Simulation summary

When the Mg–Mg complex (Mg_{Si}–Mg_{Si}) in alpha-quartz silicon dioxide (P3₂21) (charge -1, spin 1/2, about C1 symmetry, nucleus: O with 1 Si at 1.56 Å and 1 Mg at 1.88 Å, 2.49 Å from the atom with the most spin) is calculated with HSE06 hybrid DFT, the site-projected net spin of p character (PAW sphere) is 0.029 electrons.